Calculated properties

compound, system, method, mean Si–N distance (defect Si to 3 N neighbours) [Å], net spin magnetic moment [Bohr magnetons]
β-trisilicon tetranitride, "titanium substitutional on silicon neighboring a silicon-on-nitrogen antisite, charge state +3, Cs symmetry", r²SCAN, 1.710, 2